DFT results

When Rh on Mo's site in 3R-MoS2 (R3m) is calculated with HSE06, the closest rhodium–sulfur distance, charge state -2 is 2.28 Å and the rhodium displacement from the lattice site in the -2 charge state is 0.65 Å.
We ran HSE06 on a Rh-for-Ge substitution (Rh$_{Ge}$) in Ge$_{4}$Se$_{3}$S (P$\bar{1}$) (ordered alloy, Wyckoff position 2i with 1 S and 2 Se neighbors at an average distance of 2.53 Å) and found that its closest rhodium–sulfur distance, charge state +1 is 2.40 Å, its rhodium displacement from the lattice site in the +1 charge state is 0.94 Å, its closest rhodium–sulfur distance, charge state 0 is 2.45 Å, its rhodium displacement from the lattice site in the 0 charge state is 0.90 Å, its closest rhodium–sulfur distance, charge state -1 is 2.45 Å and its rhodium displacement from the lattice site in the -1 charge state is 0.93 Å.